DFT results

1. CdZn2Te3 (space group I-4m2), +4.5% shear strain between [001] and [110]: DFT (PBEsol) energy relative to the unstrained cell 5.009 meV/atom, shear stress 1.182 GPa